r2SCAN+rVV10 run on HfO2 in the tetragonal P42/nmc phase with 12.5% titanium substitution on the cation sublattice, zero external stress, random alloy modelled by one Hf28Ti4O64 SQS (remark: not checked against measurements; the tetragonal cell is distorted, and is tetragonal only on average) finished: shortest cell edge in the pseudocubic setting = 5.019 angstrom, intermediate pseudocubic lattice constant = 5.041 angstrom, long-axis lattice parameter of the pseudocubic cell = 5.207 angstrom